Computed values

r2SCAN+rVV10 gives monoclinic Ca$_{2}$O$_{2}$Br$_{3}$ (space group C2/m) an rms displacement of Ca along the a axis at 298 K of 0.136 angstrom, a b-axis RMS displacement of Ca at 298 K of 0.120 angstrom, an rms vibrational amplitude of calcium in the c direction at 298 K of 0.156 angstrom, an rms displacement of O along the a axis at 298 K of 0.155 angstrom, a b-axis RMS displacement of O at 298 K of 0.143 angstrom and an rms vibrational amplitude of oxygen in the c direction at 298 K of 0.156 angstrom.
r2SCAN+rVV10 predicts that orthorhombic Nb$_{2}$Cs$_{5}$S$_{4}$Br$_{9}$ (space group Immm) has an rms displacement of Cs along the a axis at 298 K of 0.181 angstrom, a b-axis RMS displacement of Cs at 298 K of 0.158 angstrom, an rms vibrational amplitude of cesium in the c direction at 298 K of 0.167 angstrom, an rms displacement of Nb along the a axis at 298 K of 0.121 angstrom, a b-axis RMS displacement of Nb at 298 K of 0.135 angstrom and an rms vibrational amplitude of niobium in the c direction at 298 K of 0.121 angstrom.